Calculated properties

Compound, Space group, System, Method, Average distance from each atom to its closest neighbor [Å], Extent of the slab's atomic coordinates along the surface normal [Å], Minimum interatomic distance [Å]
(112̄0) ZnHgSe₂ surface, P3m1, t_film = 6.2 Å, PBEsol, 2.451, 4.665, 2.378
cobalt monoboride (CoB), Pnma, "(001) surface, t_film = 5.8 Å", LDA, 1.870, 4.528, 1.713
(100) BiCuOTe surface, P4/nmm, t_film = 8.0 Å, PBEsol, 2.325, 6.150, 2.112
calcium nitride bromide (Ca₂NBr), R3̄m, "(112̄0) surface, t_film = 5.5 Å", PBEsol, 2.450, 4.285, 2.178